Formula	Symmetry	Theory	Result	measured
Mg<sub>3</sub>WO<sub>2</sub>(OH)<sub>2</sub>S<sub>2</sub>	P3m1	r2SCAN+rVV10	volume 11.3 Å³/atom	-
Li<sub>2</sub>WO<sub>4</sub>	C2/m	r2SCANh	computed least direct gap 3.75 eV; computed band gap with spin-orbit coupling 3.40 eV; density 5.93 g/cm³; energy above competing phases 63 meV/atom	Li2WO4 (R-3): optical gap 3.5 eV (indirect-transition Tauc fit, Kubelka-Munk Tauc plot)